Simulation summary

Task: estimate the r2SCAN+rVV10 result for anti-K2NiF4-type K₄OBr₂.
Answer: mean atoms-in-molecules (AIM) charge on K 0.80 e, mean atoms-in-molecules (AIM) charge on O -1.51 e and mean atoms-in-molecules (AIM) charge on Br -0.85 e

Task: estimate the r2SCAN+rVV10 result for C₁₂H₉Cl₂N₅OZn₂ [C2/c, no. 15].
Answer: mean atoms-in-molecules (AIM) charge on Zn 1.25 e, mean atoms-in-molecules (AIM) charge on C 0.36 e, mean atoms-in-molecules (AIM) charge on O -1.30 e, mean atoms-in-molecules (AIM) charge on N -1.13 e, mean atoms-in-molecules (AIM) charge on H 0.17 e and mean atoms-in-molecules (AIM) charge on Cl -0.68 e

Task: estimate the r2SCAN result for PaNa₅S₅ [C2/m, no. 12].
Answer: mean atoms-in-molecules (AIM) charge on Na 0.86 e, mean atoms-in-molecules (AIM) charge on Pa 2.38 e and mean atoms-in-molecules (AIM) charge on S -1.33 e

Task: estimate the r2SCAN result for AlHf₄GeN₂ [P6̄m2, no. 187].
Answer: mean atoms-in-molecules (AIM) charge on Hf 1.51 e, mean atoms-in-molecules (AIM) charge on Al -0.86 e, mean atoms-in-molecules (AIM) charge on Ge -1.20 e and mean atoms-in-molecules (AIM) charge on N -1.98 e

Q: What does r2SCAN+rVV10 give for C₁₄H₁₆Cl₂N₄O₄ [C2/c, no. 15]?
A: The mean atoms-in-molecules (AIM) charge on C is 0.59 e, the mean atoms-in-molecules (AIM) charge on H is 0.22 e, the mean atoms-in-molecules (AIM) charge on O is -1.20 e, the mean atoms-in-molecules (AIM) charge on N is -1.36 e and the mean atoms-in-molecules (AIM) charge on Cl is -0.76 e.

Q: What does r2SCAN give for Co₃Mn [I4/mmm, no. 139]?
A: The mean atoms-in-molecules (AIM) charge on Mn is 0.46 e and the mean atoms-in-molecules (AIM) charge on Co is -0.15 e.

Q: What does r2SCAN give for Ti4Ni2Zn5 [P2/m]?
A: The mean atoms-in-molecules (AIM) charge on Ti is 1.17 e, the mean atoms-in-molecules (AIM) charge on Ni is -1.02 e and the mean atoms-in-molecules (AIM) charge on Zn is -0.53 e.

Q: What does r2SCAN give for HfTaP₃O₁₂ [R3c, no. 161]?
A: The mean atoms-in-molecules (AIM) charge on Hf is 2.88 e, the mean atoms-in-molecules (AIM) charge on Ta is 3.18 e, the mean atoms-in-molecules (AIM) charge on P is 3.93 e and the mean atoms-in-molecules (AIM) charge on O is -1.49 e.

Task: estimate the r2SCAN+rVV10 result for HfHTeBr [R3m, no. 160].
Answer: mean atoms-in-molecules (AIM) charge on Hf 1.91 e, mean atoms-in-molecules (AIM) charge on H -0.59 e, mean atoms-in-molecules (AIM) charge on Te -0.70 e and mean atoms-in-molecules (AIM) charge on Br -0.62 e

Q: What does r2SCAN give for LiPSeS2 [C2/m]?
A: The mean atoms-in-molecules (AIM) charge on Li is 0.91 e, the mean atoms-in-molecules (AIM) charge on P is 1.28 e, the mean atoms-in-molecules (AIM) charge on Se is -0.25 e and the mean atoms-in-molecules (AIM) charge on S is -0.97 e.

Q: What does r2SCAN give for Ga₂AuIrSr [P4/nmm, no. 129]?
A: The mean atoms-in-molecules (AIM) charge on Sr is 1.44 e, the mean atoms-in-molecules (AIM) charge on Ir is -1.42 e, the mean atoms-in-molecules (AIM) charge on Au is -0.84 e and the mean atoms-in-molecules (AIM) charge on Ga is 0.41 e.

Q: What does r2SCAN give for MnNi6Rh5 [Immm]?
A: The mean atoms-in-molecules (AIM) charge on Mn is 0.77 e, the mean atoms-in-molecules (AIM) charge on Ni is 0.10 e and the mean atoms-in-molecules (AIM) charge on Rh is -0.27 e.

Task: estimate the r2SCAN result for TaTi₃C₂N₂ [R3̄m, no. 166].
Answer: mean atoms-in-molecules (AIM) charge on Ti 1.84 e, mean atoms-in-molecules (AIM) charge on Ta 2.00 e, mean atoms-in-molecules (AIM) charge on C -1.95 e and mean atoms-in-molecules (AIM) charge on N -1.81 e

Q: What does r2SCAN give for Zn₄Cu₄Sc [I4/mmm, no. 139]?
A: The mean atoms-in-molecules (AIM) charge on Sc is 1.53 e, the mean atoms-in-molecules (AIM) charge on Cu is -0.41 e and the mean atoms-in-molecules (AIM) charge on Zn is 0.02 e.

Task: estimate the r2SCAN+U+rVV10 result for CoTcO4Br [P-1].
Answer: mean atoms-in-molecules (AIM) charge on Co 1.37 e, mean atoms-in-molecules (AIM) charge on Tc 2.62 e, mean atoms-in-molecules (AIM) charge on O -0.86 e and mean atoms-in-molecules (AIM) charge on Br -0.53 e

Task: estimate the r2SCAN result for RbBrO₄ [Pnma, no. 62].
Answer: mean atoms-in-molecules (AIM) charge on Rb 0.92 e, mean atoms-in-molecules (AIM) charge on Br 2.81 e and mean atoms-in-molecules (AIM) charge on O -0.93 e

Q: What does r2SCAN+rVV10 give for Sr4BiSbO [Cmcm]?
A: The mean atoms-in-molecules (AIM) charge on Sr is 1.41 e, the mean atoms-in-molecules (AIM) charge on Bi is -2.02 e, the mean atoms-in-molecules (AIM) charge on Sb is -2.07 e and the mean atoms-in-molecules (AIM) charge on O is -1.55 e.

Task: estimate the r2SCAN+rVV10 result for SbPSe₃ [Pnma, no. 62].
Answer: mean atoms-in-molecules (AIM) charge on Sb 0.93 e, mean atoms-in-molecules (AIM) charge on P 0.45 e and mean atoms-in-molecules (AIM) charge on Se -0.46 e

Q: What does r2SCAN give for Al₃Ag₂ [P1̄, no. 2]?
A: The mean atoms-in-molecules (AIM) charge on Ag is -0.76 e and the mean atoms-in-molecules (AIM) charge on Al is 0.51 e.

Task: estimate the r2SCAN result for BeLiH₃ [P1̄, no. 2].
Answer: mean atoms-in-molecules (AIM) charge on Li 0.89 e, mean atoms-in-molecules (AIM) charge on Be 1.64 e and mean atoms-in-molecules (AIM) charge on H -0.85 e

Q: What does r2SCAN give for In₄PtRhY₂ [Amm2, no. 38]?
A: The mean atoms-in-molecules (AIM) charge on Y is 1.69 e, the mean atoms-in-molecules (AIM) charge on Rh is -1.39 e, the mean atoms-in-molecules (AIM) charge on Pt is -1.73 e and the mean atoms-in-molecules (AIM) charge on In is -0.07 e.

Task: estimate the r2SCAN result for In₂PdSrSi [I4mm, no. 107].
Answer: mean atoms-in-molecules (AIM) charge on Sr 1.41 e, mean atoms-in-molecules (AIM) charge on Pd -1.05 e, mean atoms-in-molecules (AIM) charge on In 0.17 e and mean atoms-in-molecules (AIM) charge on Si -0.70 e

Q: What does r2SCAN+U give for Fe₃CuSr₄O₁₂ [Im3̄m, no. 229]?
A: The mean atoms-in-molecules (AIM) charge on Sr is 1.64 e, the mean atoms-in-molecules (AIM) charge on Cu is 1.37 e, the mean atoms-in-molecules (AIM) charge on Fe is 1.96 e and the mean atoms-in-molecules (AIM) charge on O is -1.15 e.

Q: What does r2SCAN give for ZrTiRh6 [P63/mmc]?
A: The mean atoms-in-molecules (AIM) charge on Zr is 1.73 e, the mean atoms-in-molecules (AIM) charge on Ti is 1.55 e and the mean atoms-in-molecules (AIM) charge on Rh is -0.55 e.